1. BiTaO4 in C2/m: MS0 (remark: doubtful: it includes the strain energy of another functional's geometry) formation energy -1.94 eV per atom
2. In5N2As2Sb in R3m: PBEsol+D3 (remark: doubtful: it includes the strain energy of another functional's geometry) formation energy 0.06 eV per atom
3. Sn<sub>6</sub>N<sub>6</sub>TeS<sub>2</sub> in P-31m: mBEEF formation energy 0.33 eV per atom
4. Ag<sub>2</sub>PbS<sub>3</sub> in Cc: PET-OMat-S (machine-learned potential) formation energy -0.10 eV per atom
5. Ca<sub>3</sub>V<sub>2</sub>O<sub>7</sub> in I4/mmm: GGA-PBEsol formation energy -2.86 eV per atom
6. Ti<sub>2</sub>CdBr<sub>4</sub> in C2/m: DFT-LDA (remark: doubtful: it includes the strain energy of another functional's geometry) formation energy -1.15 eV per atom
7. SbVO<sub>4</sub> in I4<sub>1</sub>/a: GGA-PBEsol formation energy -1.87 eV per atom
8. AgTiPt6 in P4/mmm: PET-MAD-S 1.6 (machine-learned potential) formation energy -0.53 eV per atom
9. LaCN<sub>2</sub>F in Cmcm: MS1 (remark: doubtful: it includes the strain energy of another functional's geometry) formation energy -1.72 eV per atom
10. BaSr<sub>4</sub>Sc in Amm2: GGA-PBEsol formation energy 0.21 eV per atom
11. Zn<sub>4</sub>SnGeO<sub>8</sub> in C2/m: SevenNet-l3i5+D3(BJ) (machine-learned potential) formation energy -1.57 eV per atom
12. FeCo<sub>2</sub>Ir<sub>2</sub>ZnGa<sub>2</sub> in Fmm2: r2SCAN meta-GGA formation energy -0.29 eV per atom